First-principles data

Formula & Space group & System & Method & Result \\
\hline
ZrTaW & No. 74 & - & DFT (PBE) & atomic volume 19.5 Å³/atom \\
Cs2MnWO6 & P-6m2 & - & r2SCAN+U & maximum local moment m$_{max}$ 2.51 Bohr magnetons; volume magnetization μ$_{0M}$ 0.00 T; FM stabilisation energy against the most favourable competing order -108 meV per magnetic atom \\
CsMn$_{2}$AsS & No. 123 & - & r2SCAN+rVV10 & atomic volume 24.8 Å³/atom \\
LiLuO2 & Pnma & - & r2SCAN meta-GGA & formation energy from the elements -3.18 eV/atom \\
Au$_{3}$Zn (R2) & - & - & DFT (PBE) & formation energy from the elements -0.15 eV/atom \\
YFe2B2 & I4/mmm & no spin & r2SCAN meta-GGA & formation energy from the elements -0.27 eV/atom \\
Na4Mn4P3N & Pmmn & - & r2SCAN meta-GGA & formation energy from the elements -0.60 eV/atom \\
Li$_{2}$WO$_{4}$·H$_{2}$O & No. 4 & - & r2SCAN+rVV10 & net magnetization 0.00 μB per atom \\
Mo$_{3}$Si$_{4}$O$_{8}$S$_{6}$ & No. 189 & - & r2SCAN+rVV10 & formation energy from the elements -2.13 eV/atom \\
ThSnBr$_{6}$ & No. 174 & - & r2SCAN+rVV10 & net magnetization 0.00 μB per atom \\
SrAgSn & P-6m2 & - & r2SCAN meta-GGA & elastic shear modulus 28 GPa; modulus of elasticity 69 GPa \\
Tl$_{2}$AgI$_{3}$ & No. 148 & - & DFT (PBE) & net magnetization 0.00 μB per atom \\